Calculated properties

Calculations on the reaction HfCl4 → HfCl3* + Cl* at a full inhibitor layer of hexanethiol (bound by HexSH → C6H13S* + ½ H2; 6.1 per nm²) on bare Cu(111) (1.48 nm² cell, gas at 10 Pa) with transition-state theory on rev-vdW-DF2//r²SCAN+rVV10 (remark: not checked against measurements; an inhibitor lifts off the surface, over an unknown barrier; from a constrained structure, not a true saddle; includes a rearrangement of the surface; the inhibitors move aside, over an unknown barrier; the top may be a constrained point on the way into the layer; with estimated vibrations) yield an Arrhenius activation energy for reaction from the adsorbed state (250 °C) of 1.98 eV, a log10 of the forward rate constant from the adsorbed state (s⁻¹) at 250 °C of -6.3 and a log10(forward TOF / s⁻¹) at 250 °C, without the back reaction of -17.4.